F-terminated Si(100)-(2×1) (one F per dimer atom), one impact of a neutral 25 eV Cl atom, incident along the normal, on a line that passes 1.31 Å from Si 2.5 Å below the top and 0.63 Å from Si 3.9 Å below the top, slab at 0 K / r2SCAN molecular dynamics (remark: not checked against measurements; not converged with the k-mesh; one trajectory, not a mean) / relaxed Cl depth below the highest host atom (negative above), for the Cl that stays: 2.7 Å / number of slab bonds broken and not re-formed between the remaining atoms after relaxation: 2 / bond formation count in the slab between the remaining atoms, after relaxing: 2